Calculated properties

C7H8FNO2S in P2_1/c, No. 14 by r²SCAN+rVV10 → ΔE(VB1–VB2) 0.00 eV
manganese ruthenium germanide (Mn5Ru6Ge) in Cmmm, No. 65, 99Ru Mössbauer spectrum by r2SCAN meta-GGA → average Mössbauer isomer shift (IS) referenced to ruthenium metal -0.21 mm/s
Y2Ni4IrGa3 intermetallic in P-4m2, No. 115 by r2SCAN meta-GGA → 4s orbital population per Ga atom (occupied states) 1.2, centre of gravity of the occupied Ga 4s states with respect to the Fermi energy -7.20 eV, 4p orbital population per Ga atom (occupied states) 2.5, centre of gravity of the occupied Ga 4p states with respect to the Fermi energy -3.14 eV
C12H10N2S2Sn in P-1, No. 2 by r²SCAN+rVV10 → C44 5.1 GPa, C55 6.0 GPa, C66 5.8 GPa, C14 -1.7 GPa, C15 0.2 GPa, C16 -1.8 GPa